First-principles data

Task: estimate the PBE+D3 result for a V(Si)^{0} center (site 2 of 2) in ordered Sn0.25Si0.75O2 (space group C2) (24-atom cell).
Answer: net spin magnetization integrated over the cell 4 Bohr magnetons and maximum local spin moment 0.924 Bohr magnetons